SCAN+rVV10 predicts that NiRhTa in P6₃/mmc (remark: doubtful) has a density of states within about 0.2 eV of the Fermi energy of 0.324 states/eV per atom.